Calculated properties

formula  symmetry  system  theory  remark  A_iso(¹⁷⁷Hf) [MHz]  ¹⁷⁷Hf anisotropic hyperfine parameter b (A∥ = a + 2b) [MHz]
monoclinic HfO2  P2_1/c, monoclinic  complex formed by a carbon-for-oxygen substitution and a tin-for-hafnium substitution, charge -1, spin 1/2, on the O site with 4 Hf at a mean 2.20 Å, about C1 symmetry, nucleus: Hf with 6 O at 2.03 to 2.28 Å and 1 C at 2.24 Å, 2.24 Å from the atom with the most spin  r2SCAN on HSE06 geometries  this charge is never the stable one; the isotropic part lacks core polarization  60.8  8.02